Computed values

Ca + Xe system (two neutral atoms in free space), lowest electronic state found, relative to the separate atoms / scalar-relativistic Hartree-Fock (remark: not checked against measurements) / E_int at R = 0.25 Å: 11019.3 eV / E_int at R = 0.3 Å: 7148.6 eV / E_int at R = 0.35 Å: 4832.0 eV / E_int at R = 0.4 Å: 3405.8 eV / E_int at R = 0.45 Å: 2489.7 eV / E_int at R = 0.5 Å: 1866.0 eV
gas-phase dissociation MoO2Cl(OEt)⁻ → MoO2Cl⁻ + OEt / ωB97M-V//ωB97X-D3(BJ) (remark: not checked against measurements; unsure, as CCSD(T) disagrees; a ground state's spin is unsure; a structure keeps a stray imaginary mode) / dissociation energy D_0: 3.57 eV
rock salt GaN with Zn on 8.33% of the cation sites and O on 8.33% of the anion sites, stress-free, one quasi-random Ga44Zn4N44O4 cell / r²SCAN+rVV10 (remark: not checked against measurements) / a lattice parameter: 4.220 Å
amorphous HfO2 surface bearing 6.7 OH groups per nm², reaction O-[C3H9Si]* + Hf(NMe2)4 → O-Hf(NMe2)3* + [C3H9Si]NMe2 (Hf(NMe2)4 = tetrakis(dimethylamido)hafnium) at a full inhibitor layer of methoxytrimethylsilane (bound by SiMe3(OMe) + H* → SiC3H9* + CH4O; 2.5 per nm²), less one molecule per cell,, 1.19 nm² cell, gas at 10 Pa / transition-state theory on HSE06-D3(BJ)//r²SCAN+rVV10 (remark: not checked against measurements; one patch of a glass that a learned potential made; with estimated vibrations) / log10 of the rate constant from the adsorbed state in s⁻¹ at 250 °C: -8.5
gaseous Rh(SiH2Cl)(CO)2 / ωB97X-D3(BJ) / dipole moment μ: 0.67 D
aniline adsorbed on bare monoclinic WO3(001), coverage 0.92 per nm², intact / rev-vdW-DF2//r²SCAN+rVV10 / adsorption energy, negative when adsorption is favourable: -1.35 eV
gas-phase dissociative ionization e⁻ + HfCl4(OMe2) → HfCl3(OMe2)⁺ + Cl + 2 e⁻ / B2GP-PLYP-D3(BJ)//ωB97X-D3(BJ) (remark: not checked against measurements) / thermochemical threshold at 0 K: 10.66 eV
initially bare anatase TiO2(101), after adsorbing 1.7 HBr per nm², 1.16 nm² cell / r²SCAN+rVV10 / vacuum-referenced valence-band maximum (VBM) of the slab: -7.54 eV / absolute conduction band edge energy of the slab (vacuum scale): -5.55 eV
aqueous conversion of [Fe(NH3)2(OH)(H2O)3]²⁺ (octahedral, sextet) to [Fe(NH3)2(OH)(H2O)2]²⁺ (trigonal bipyramidal, sextet), balanced by liquid water / LC-ωPBE-D3(BJ)/SMD//B3LYP-D4 with no outer waters (remark: not checked against measurements) / ΔG°(25 °C): 16.7 kJ mol⁻¹
bare Ru(0001) surface, surface Ru atom (bonded to 9 Ru, and to Si of the adsorbate; level with the adsorbate-free surface's top heavy atom) beside reacted SiMe3(OEt) (split into C4H11OSi (on Ru) and CH3 (on Ru)), coverage 0.99 per nm² / PBEsol ΔSCF on r²SCAN+rVV10 geometries (remark: its lab check passed, but had no case like this; other products may be lower) / binding energy E_b of the ruthenium 3d5/2 level with respect to the Fermi energy after calibration to one experimental line: 279.59 eV / Ru 3d5/2 binding energy shift relative to the substrate peak: -0.41 eV
the gas-phase reaction SnCl3(NEtMe) → SnHCl3 + MeN=CHMe / ωB97M-V//PBE0-D3(BJ) (remark: not checked against measurements) / ΔH‡ (298 K), one step: 220.4 kJ mol⁻¹ / ΔG‡ (298 K, 1 bar), one step: 221 kJ mol⁻¹ / ΔG‡ (500 K, 1 bar), one step: 222 kJ mol⁻¹ / ΔG‡ (700 K, 1 bar), one step: 222 kJ mol⁻¹
the reaction CH3CHCO* + O* → CH2CHCO* + OH* on Co(0001) / harmonic transition-state theory on optB88-vdW//rev-vdW-DF2 (remark: the same calculation in rev-vdW-DF2 missed its lab check on barriers) / lg(k_f/s⁻¹) at 200 °C, site-normalised, unit coverages: -0.8 / lg(k_f/s⁻¹) at 300 °C, site-normalised, unit coverages: 1.6 / lg(k_f/s⁻¹) at 400 °C, site-normalised, unit coverages: 3.3 / log10(k_rev/s⁻¹) at 300 °C, per site at unit coverages: 2.5
the aqueous cleavage of the Si-Cl bond of Si(SiH3)3-Cl (a cluster model of silicon after a halogen's etch) by F⁻, 2 further explicit waters, etchant at 1 mol/L, associative path / r²SCAN-D4/SMD//B3LYP-D4 (remark: this method missed its lab check) / relative Gibbs energy of the pre-reactive complex (25 °C, separated reactants as zero): 27.7 kJ mol⁻¹ / Gibbs free energy of the intermediate (adduct) relative to the separated reactants at 25 °C: -31.7 kJ mol⁻¹ / relative Gibbs energy of the post-reaction complex (25 °C, separated reactants as zero): -43.5 kJ mol⁻¹
O2 on O-terminated TiN(111), with 1 ML O in the next-layer N sites and 1/3 of the O atoms capped by H, coverage 1.08 per nm², reacted: O2H (with H from the surface, on Ti) / rev-vdW-DF2 (remark: not checked against measurements; an idealized termination; other products may be lower) / reactive adsorption energy relative to the gas-phase molecule (negative = exothermic): -2.48 eV
Hf3Ni2Si3 (space group Cmcm, #63), r2SCAN structure, axes a < b < c / r²SCAN with spin–orbit coupling + Boltzmann transport with a constant mean free path (remark: the same calculation in r2SCAN missed its lab check) / ordinary Hall effect (OHE) coefficient in a weak a-axis magnetic field at 295 K (negative for electrons): -0.985 ×10⁻¹⁰ m³/C / 295 K ordinary Hall coeff. (low field, B along b, − for electrons, + for holes): 1.40 ×10⁻¹⁰ m³/C / low-field ordinary R_H (295 K, H ∥ c): 6.28 ×10⁻¹⁰ m³/C / ordinary ⟨R_H⟩ (295 K, B → 0, orientation average): 2.23 ×10⁻¹⁰ m³/C
3-atom Sb cluster on the Mo(110) surface, lowest form found, unreacted with the surface / PBEsol (remark: the same calculation in r2SCAN+rVV10 missed its lab check) / energy gain per atom on clustering of isolated adatoms (positive if clustering is favorable): -0.11 eV / E_detach (one atom to an isolated adatom): -0.17 eV / binding energy per atom relative to free atoms (positive = bound): 4.92 eV
amorphous Al2O3 with 7.2 F per nm², F atom (in a molecule with no bond to the surface; bonded to Cl; one of 2 alike) of intact adsorbed ClF3, coverage 0.90 per nm² / r²SCAN ΔSCF on r²SCAN+rVV10 geometries (remark: its lab check passed, but had no case like this; one small patch, and a learned potential made the glass; the surface is metastable, as it has a lower form; partly dissociated, with a bond stretched by over 18%; a bond of the surface opens; less sure, as electrons probably drifted into a level that the hole pulls down) / F 1s core-electron binding energy (CEBE) from the adsorbate-free substrate's vacuum level on a scale anchored to one measured line: 694.02 eV
conversion of CH3COOH and SiF3(NHSiH3) to SiF3(OC(O)(CH3)) and SiH3(NH2) in aqueous medium, undissociated molecules at 1 mol/L in pure water, no explicit solvent / ωB97M-V/SMD//B3LYP-D4 (remark: checked against only a few measurements) / ΔG of reaction (25 °C): 9.4 kJ mol⁻¹ / ΔE_rxn (electronic): 10.5 kJ mol⁻¹
pristine W(110) compared with an amorphous Si3N4 surface carrying 4.3 NH2 and 4.3 NH groups per nm², initial uptake of (tert-butylimido)tris(dimethylamido)tantalum after the inhibitor (dimethylamino)trimethylsilane (100 Pa; a layer with a one-molecule gap in each cell wherever it stays), precursor at 10 Pa / transition-state theory on optB88-vdW//r²SCAN+rVV10 (no better than guessing on published processes) (remark: r2SCAN+rVV10 missed its lab check on sticking probabilities; first steps on ideal surfaces, not a film's selectivity; one patch of a glass that a learned potential made; the limits are for a further step that takes 1 s or no time; the slab has a lower form; this approach missed its lab check on selectivity; uptake on W(110) is rough) / lower bound on the uptake rate on W(110) relative to that on Si3N4 at 150 °C, as log10: -1.4 / lower bound on the uptake rate on W(110) relative to that on Si3N4 at 250 °C, as log10: -4.7 / lower bound on the uptake rate on W(110) relative to that on Si3N4 at 350 °C, as log10: -6.4 / maximum log10 ratio of uptake rates, W(110) over Si3N4, at 150 °C (upper bound): 0.0 / maximum log10 ratio of uptake rates, W(110) over Si3N4, at 250 °C (upper bound): 0.8 / maximum log10 ratio of uptake rates, W(110) over Si3N4, at 350 °C (upper bound): 1.3
shorted GaN thin-film capacitor (wurtzite structure, (0001) orientation) with MoN(0001) electrodes terminated by molybdenum, 8 cation planes thick, NiAs-type MoN strained to fit the film, single domain / RPBE on r²SCAN+rVV10 geometries (remark: the same calculation in r2SCAN+rVV10 missed its lab check; an interface reacted; carriers spilled into the film in r2SCAN+rVV10, so barriers and fields reflect a pinned band edge, not the interface; includes any change in the interface's bonding) / n-type Schottky barrier for P away from the electrode relative to P toward it: -0.55 eV
the aqueous cleavage of the Si-N bond of Si(NHSiH3)2F-NHSiH3 (a cluster model of silicon nitride) by HF with acetic acid, 3 further explicit waters, etchant at 1 mol/L, its parts already together, associative path / ωB97M-V/C-PCM//B3LYP-D4 (remark: this method missed its lab check; the change with temperature is unreliable; ωB97M-V's Si-N barriers are far below those from measured etch rates) / common logarithm of the transition-state theory (TST) rate per bond per second with 1 molar pre-associated etchant at 80 °C: 2.5
a-InGaZnO (In:Ga:Zn = 5:1:3), O atom (bonded to 3 In; 3.98 Å from the defect) at an O vacancy (charge +2; the missing O was bonded to 3 In and 1 Zn; nearest metals Zn at 2.1 Å, In at 2.5 Å, In at 2.8 Å, In at 2.9 Å and Zn at 3.2 Å) / HSE06 on r²SCAN geometries (remark: such values missed their lab check; a learned potential made the glass; includes a lasting rearrangement of the glass) / ¹⁷O quadrupolar coupling constant C_Q: 5.17 MHz
dissociation of adsorbed CH3CHCH2 into adsorbed CH3CHCH and H on Ni(111) / RPBE//rev-vdW-DF2 / forward activation barrier from the adsorbed reactant: 0.61 eV / E_TS − E(gas-phase reactant): 0.55 eV
titanium atom replacing aluminum at the Σ3 [1-10](111) symmetric tilt grain boundary in NiAl of CsCl type, substituting for Al 1.8 Å from the boundary plane, one solute atom per 0.57 nm² / r2SCAN (remark: not checked against measurements) / ΔE_seg from a substitutional site in bulk NiAl (negative = attractive): -0.36 eV
AlN (space group P63mc), wurtzite structure, in compression along [2-1-10], other stresses relaxed / PBEsol (remark: not checked against measurements; in r2SCAN an instability sets in before the peak) / ideal compressive strength σ_c (first local maximum in true stress): 213.5 GPa / engineering compressive strain at the ideal compressive strength: 27.6 %
Nb4N3 (space group I4/mmm), W migration by the vacancy mechanism, on Nb's site, paired with a vacancy of Nb, rich limits set by the pure elements or spontaneous vacancies, ignoring other compounds / r2SCAN (remark: this method missed its lab check; diffusion in real samples may be far faster) / E_a for diffusion, equilibrium c_v, Nb-rich: 5.28 eV / E_a for diffusion, equilibrium c_v, N-rich: 3.66 eV
reaction of AlH(CH3)2 with H2O2 to form Al(CH3)2(OOH) and H2 in the gas phase / ωB97X-D3(BJ) / internuclear separation of the reacting Al–H bond in the first reactant: 1.59 Å / Al–H Mayer bond order in the first reactant (reacting bond): 0.94 / Hirshfeld charge of Al in the first reactant: 0.55 e / H–O bond length (reacting bond, second reactant): 0.97 Å / MBO of the reacting H–O bond in reactant 2: 0.98
gas-phase formation of CuI and SiH2ClI from CuCl and SiH2I2 via ligand exchange / transition-state theory with Eckart tunneling on ωB97M-V//ωB97X-D3(BJ) (remark: not checked against measurements; overstated, as the saddle lies below the reactants) / log10 rate constant (cm3 molecule-1 s-1, 100 °C, high-P limit): -10.1 / log10 rate constant (cm3 molecule-1 s-1, 200 °C, high-P limit): -10.7 / log10 rate constant (cm3 molecule-1 s-1, 300 °C, high-P limit): -11.2 / log10 rate constant (cm3 molecule-1 s-1, 400 °C, high-P limit): -11.5
porous carbon-doped oxide (SiCOH) with a methyl-to-silicon ratio of 2:3 (Si27C18O45H54 supercell), reaction Si-CH3 + HCl → Si-Cl + CH4 of one molecule with one Si-CH3 bond, at one 1.84 Å bond picked for a low transition state, with the attacked Si bonded to O at 1.62, O at 1.62, O at 1.63 and C at 1.84 Å, and the leaving C to 3 H and 1 Si at angles of 111°, 111° and 112° to the bond / r²SCAN+rVV10 (remark: this method missed its lab check on reaction energies; the glass is a bond-switching model) / reaction Gibbs energy including by-product desorption to the gas phase at 25 °C and 1 bar of each gas: -0.96 eV / reaction Gibbs energy including by-product desorption to the gas phase at 400 °C and 1 bar of each gas: -0.90 eV / reaction Gibbs energy including by-product desorption to the gas phase at 900 °C and 1 bar of each gas: -0.79 eV
amorphous SiCN:H with a hydrogen content of 39 at.% (simulation cell Si36N22C28H54), reaction Si-C + HBr → Si-Br + H-C of one molecule with one Si-C bond, at one 1.92 Å bond picked for a low transition state, with the attacked Si bonded to 2 N and 2 C, and the leaving C to 1 H and 3 Si at angles of 93°, 102° and 146° to the bond / r²SCAN+rVV10 (remark: the glass is a bond-switching model) / change in zero-point energy on forming the prereaction complex from the gas-phase molecule and the empty glass: 0.04 eV / ZPE correction to ΔE_rxn (relative to the separated gas molecule and glass): 0.18 eV
wurtzite AlN alloyed with B and Y at 4.17% and 4.17% of the cation sites, respectively, stress-free, one quasi-random Al44B2Y2N48 cell / LDA (remark: not checked against measurements) / a lattice parameter: 3.094 Å / unit-cell parameter c: 4.944 Å
aqueous equilibrium [HfF6]²⁻ + F⁻ ⇌ [HfF7]³⁻ / PBE0-D3(BJ)/SMD//B3LYP-D4 with 12 explicit outer waters (remark: the same calculation in ωB97M-V/SMD missed its lab check; the method's mean absolute error on like measurements is 2.2 log units) / log10 of the association constant at 25 °C: -5.4